{"compound": "OZn", "system": "biaxially strained by -2.4% in the (101̄0) plane", "method": "MACE-MPA-0 (machine-learned potential)", "lowest optical phonon at the zone centre (negative if imaginary) [cm⁻¹]": 88.06}
{"compound": "CGeSi₆", "space_group": "P3m1", "system": "biaxially strained by +0.5% in the (0001) plane", "method": "GFN1-xTB (tight binding)", "lowest optical phonon at the zone centre (negative if imaginary) [cm⁻¹]": 31.87}
{"compound": "F₆KTa", "space_group": "R3̄m", "method": "PET-MAD-S 1.6+D3(BJ) (machine-learned potential)", "lowest optical phonon at the zone centre (negative if imaginary) [cm⁻¹]": -74.00}
{"compound": "CCu₃In", "space_group": "Pm3̄m", "method": "DFT (r2SCAN)", "remark": "doubtful", "lowest optical phonon at the zone centre (negative if imaginary) [cm⁻¹]": 40.01}
{"compound": "Sc2HfPt3", "space_group": "Immm", "method": "SevenNet-l3i5 (machine-learned potential)", "lowest optical phonon at the zone centre (negative if imaginary) [cm⁻¹]": 45.05}
{"compound": "AlInP₂", "space_group": "P4̄m2", "system": "biaxially strained by +1% in the (001) plane", "method": "DFT (r2SCAN)", "lowest optical phonon at the zone centre (negative if imaginary) [cm⁻¹]": 109.3, "mean lattice thermal conductivity at 300 K [W/(m K)]": 37.87, "lattice thermal conductivity across the c axis at 300 K [W/(m K)]": 42.75, "lattice thermal conductivity along the c axis at 300 K [W/(m K)]": 28.11, "mean lattice thermal conductivity at 300 K with a single isotope of each element [W/(m K)]": 37.97}
{"compound": "CMo₄N₄Ta", "space_group": "P3m1", "method": "DFT (PBEsol)", "lowest optical phonon at the zone centre (negative if imaginary) [cm⁻¹]": 90.55, "resistivity from phonons at 300 K (in the basal plane) [μΩ cm]": 27.97, "resistivity from phonons at 300 K (along c) [μΩ cm]": 35.14, "electron-phonon coupling constant λ": 0.767, "electrons' mean free path at 300 K [nm]": 4.553}
{"compound": "AlGaNSb", "space_group": "P4̄m2", "method": "PET-OMat-S (machine-learned potential)", "lowest optical phonon at the zone centre (negative if imaginary) [cm⁻¹]": -41.70}
{"compound": "Ba₂Ca₇Mg₂Sr", "space_group": "I4mm", "method": "PET-OMat-S (machine-learned potential)", "lowest optical phonon at the zone centre (negative if imaginary) [cm⁻¹]": 42.29}
{"compound": "CdCsLiS₂", "space_group": "P3m1", "method": "DFT (PBEsol)", "lowest optical phonon at the zone centre (negative if imaginary) [cm⁻¹]": 54.84, "mean electronic relative permittivity": 4.864, "long-wavelength refractive index (mean over directions)": 2.205}
{"compound": "RuTa₂", "space_group": "I4/mmm", "method": "DFT (r2SCAN)", "lowest optical phonon at the zone centre (negative if imaginary) [cm⁻¹]": 147.2, "resistivity from phonons at 300 K (in the basal plane) [μΩ cm]": 39.74, "resistivity from phonons at 300 K (along c) [μΩ cm]": 60.50, "electron-phonon coupling constant λ": 1.653, "electrons' mean free path at 300 K [nm]": 3.480}
{"compound": "Ga4AlP2As3", "space_group": "R3m", "method": "PET-OMat-S (machine-learned potential)", "lowest optical phonon at the zone centre (negative if imaginary) [cm⁻¹]": 44.63, "mean lattice thermal conductivity at 300 K [W/(m K)]": 25.06, "lattice thermal conductivity across the c axis at 300 K [W/(m K)]": 29.08, "mean lattice thermal conductivity at 300 K with a single isotope of each element [W/(m K)]": 25.48}
{"compound": "MgCd2HgS4", "space_group": "P3m1", "method": "DFT (r2SCAN)", "lowest optical phonon at the zone centre (negative if imaginary) [cm⁻¹]": 25.71, "mean lattice thermal conductivity at 300 K [W/(m K)]": 3.689, "lattice thermal conductivity across the c axis at 300 K [W/(m K)]": 4.783, "mean lattice thermal conductivity at 300 K with a single isotope of each element [W/(m K)]": 3.792}
{"compound": "As4SiS8", "space_group": "F-43m", "method": "r²SCAN+D4", "lowest optical phonon at the zone centre (negative if imaginary) [cm⁻¹]": 48.79, "mean electronic relative permittivity": 10.14, "long-wavelength refractive index (mean over directions)": 3.184, "birefringence (extraordinary less ordinary index)": 0.000}
{"compound": "Ir₂Ni", "space_group": "P3̄m1", "system": "+2% [112̄0] uniaxial strain, lateral dimensions fixed", "method": "DFT (PBEsol)", "lowest optical phonon at the zone centre (negative if imaginary) [cm⁻¹]": 94.46}
{"compound": "O₆PbV₂", "space_group": "C2/m", "method": "hybrid DFT (HSE06)", "lowest optical phonon at the zone centre (negative if imaginary) [cm⁻¹]": 58.67}